Computed values

Formula, Symmetry, Theory, Result
FeCo3, "Pm-3m, no. 221", DFT (PBEsol), average DOS within approximately ±0.2 eV of the Fermi level 1.115 states/eV per atom; mean Fermi velocity ⟨v_F⟩ 3.159 10⁵ m/s; degree of spin polarisation around E_F -53.76 %; largest on-site spin moment 2.520 μ_B
B2NSb, "P3m1, no. 156", DFT (PBE), average DOS within approximately ±0.2 eV of the Fermi level 0.249 states/eV per atom; mean Fermi velocity ⟨v_F⟩ 4.131 10⁵ m/s